DFT results

According to r2SCAN, the complex formed by In at a substitutional site and Ga at a substitutional site in diamond cubic silicon (space group Fd-3m) (defect charge of 0) (remark: such values missed their lab check; one k-point can split like atoms by about 0.3 eV; the frozen core may make Si's shifts 10 to 20% too large) has an initial-state Si 2p core-level binding-energy shift relative to the perfect crystal, averaged over 3 atoms 3.0 Å from the defect center of -0.16 eV, an initial-state Si 2p core-level binding-energy shift relative to the perfect crystal, averaged over 3 atoms 3.2 Å from the defect center of -0.29 eV, an initial-state Si 2p core-level binding-energy shift relative to the perfect crystal, averaged over 2 atoms 4.0 Å from the defect center of -0.04 eV, an initial-state Si 2p ΔBE referenced to the defect-free host (1 atom, distance to defect center 4.8 Å, algebraic minimum over 2 nonequivalent sites at that distance) of 0.06 eV, a silicon 2p initial-state chemical shift in binding energy, referenced to the perfect lattice and averaged over the 2 atoms in the higher-valued of 2 distinct sets lying 4.8 Å from the centre of the defect of 0.12 eV and an initial-state Si 2p core-level binding-energy shift relative to the perfect crystal, averaged over 2 atoms 4.9 Å from the defect center of 0.10 eV.
According to r2SCAN, a Hf vacancy defect in hafnium orthosilicate (HfSiO4) (space group I41/amd) (defect charge of 0) (remark: such values missed their lab check) has an initial-state Si 2p core-level binding-energy shift relative to the perfect crystal, averaged over 2 atoms 3.6 Å from the defect center of -0.55 eV.